## perovskite BaZrO3 with 2 Y for Ba and 1 Ba vacancy in 8 formula units, lowest arrangement found, stress-free, space group Pmm2
r2SCAN+rVV10 results
remark: not checked against measurements
Δr_max(O) from the ideal site: 0.66 angstrom